Crystal, Space group, System, Theory, Remark, Surface energy σ [J/m²]
Ga2BAsSb2 (100) surface, Imm2, film thickness 4.0 Å, DFT-PBEsol, -, 0.45
HfTiN, Pmn21, "(100) surface, 9.4 Å film", DFT-PBEsol, -, 2.72
hafnium titanate (100) surface, C2/m, film thickness 18.1 Å, WC, doubtful: it includes the strain energy of another functional's geometry, 1.01
HfZr, P-6m2, "(11-20) surface, 6.3 Å film", PET-MAD-S 1.6 (machine-learned potential), -, 1.98